C6H7NS3 [#11]; r2SCAN+D3(BJ); effective mass of electrons: 1.79 m_0
Au3Cu [#139]; LDA; DOS within ~0.2 eV of E_F: 0.259 states/eV per atom; mean Fermi velocity ⟨v_F⟩: 11.58 10⁵ m/s
C16H28CuN2O2 [#15], (100) plane strained biaxially by -2.25%; mBEEF; calculated E_gap: 1.5 eV
Ga6AlN2As5 [Cm], -2.4% uniaxial strain along [010]; HSE; calculated min. direct gap: 0.676 eV; strain-induced change in total energy: 4.949 meV per atom; uniaxial stress (+ tensile, − compressive): -3.497 GPa
Cs3Au2I [#123]; MACE-MPA-0+D3(BJ) (machine-learned potential); cell volume per atom: 40 Å³/atom
Ca3FeNb2O9 [#164]; sX-LDA; calculated E_gap: 0.0 eV
C13H6Cl2N3O2 [#14], (001) plane strained biaxially by -3%; HSE06+D3; calculated E_gap: 1.2 eV
Au3Cd2AsO6 [#12]; HSE12s; calculated E_gap: 1.0 eV